| formula | symmetry | system | theory | D_sw (energy-mapping method) [meV Å²] |
|---|---|---|---|---|
| CrMoO4 | Cmmm | - | r2SCAN+U fit to orders | 136 |
| MnCrTe2I | Pnma | transition: Curie | r2SCAN fit to orders | 111 |